Calculated properties

- rocksaline MoMgN2, +3% biaxial strain in the (0001) plane: HSE06 calculated energy band gap 0.68 eV
- tetragonal K2AsF5 [#107]: LDA (remark: without LO-TO splitting) highest phonon wavenumber at q = 0 (without LO–TO splitting) 618 cm^-1
- LaCo5Al2 [I4/mmm]: PET-OMat-S (machine-learned potential) (remark: without LO-TO splitting) highest phonon wavenumber at q = 0 (without LO–TO splitting) 368 cm^-1
- tetragonal AgCu3 [#139], on the lattice of Cu3In: TM electronic DOS in a window of about ±0.2 eV centered on the Fermi energy 0.306 states/eV per atom, mean Fermi velocity ⟨vF⟩ 10.71 10⁵ m/s
- Ti5Pd3 [P4/mmm]: vdW-DF2 electronic DOS in a window of about ±0.2 eV centered on the Fermi energy 0.939 states/eV per atom
- cubic potassium auride [#225]: PBEsol calculated minimum direct band gap 2.139 eV
- SiC [P3m1], +1.5% biaxial strain in the (11-20) plane: HSE06 lowest q = 0 optical phonon frequency ν_opt (minus sign if imaginary) 169.2 cm^-1
- rhombohedral NiPt [#166], +1% biaxial strain in the (11-20) plane: PBEsol lowest q = 0 optical phonon frequency ν_opt (minus sign if imaginary) 128.0 cm^-1
- tetragonal Al3MoNbTi3 [#99]: PBEsol V/N 15.9 Å^3/atom
- rhombohedral cesium hexafluoroosmate(V) [#148], -3% uniaxial strain along [1-100]: vdW-DF-cx largest on-site spin moment 2.166 μ_B
- rhombohedral V2TaN3 [#155]: r²SCAN calculated energy band gap 0.00 eV
- trigonal Al3B3As4Sb2 [#156], +0.75% biaxial strain in the (0001) plane: PBEsol (remark: doubtful: the k-mesh, or the interpolation on it, may be too coarse) strain energy 0.571 meV/atom, mean in-plane stress σ∥ (positive = tensile) 0.575 GPa
- PdO2F [C2221]: r²SCAN (remark: doubtful: two programs disagree under PBEsol) cell parameter a 5.639 Å
- cubic AlCo3 [#225]: r²SCAN electronic DOS in a window of about ±0.2 eV centered on the Fermi energy 0.739 states/eV per atom, mean Fermi velocity ⟨vF⟩ 3.556 10⁵ m/s, spin polarization P close to the Fermi level -59.66 %, largest on-site spin moment 2.091 μ_B
- monoclinic C3FN [#11]: HSE06+D3 (remark: doubtful: two programs disagree under rVV10) lattice parameter b 5.959 Å, c-axis lattice parameter 6.282 Å, lattice parameter β (conventional cell) 95.23 deg
- orthorhombic GaNi [#63], on the lattice of NbGa: LDA electronic DOS in a window of about ±0.2 eV centered on the Fermi energy 0.761 states/eV per atom, mean Fermi velocity ⟨vF⟩ 4.739 10⁵ m/s